Computed values

Q: What does DFT-LDA give for perovskite SrTiO3 with 6 Pb for Sr in 8 formula units (one quasi-random cell, stress-free) (remark: not checked against measurements)?
A: The energy relative to 0.25 perovskite SrTiO3 + 0.75 perovskite PbTiO3 is 13.3 meV per formula unit.